{"formula": "Ni(iPr-amd)2 adsorbed on Al-terminated Ni2Al3(10-11)", "case": "iPr-amd: N,N'-diisopropylacetamidinate", "xc": "detailed balance with unit sticking on r2SCAN+rVV10//rev-vdW-DF2", "remark": "the same calculation in rev-vdW-DF2 missed its lab check on binding energies; some starts fell apart, so it may be short-lived", "log10 of the desorption rate constant in s⁻¹ (200 °C)": -32.9, "log10 of the desorption rate constant in s⁻¹ (300 °C)": -23.2, "log10 of the desorption rate constant in s⁻¹ (400 °C)": -16.4}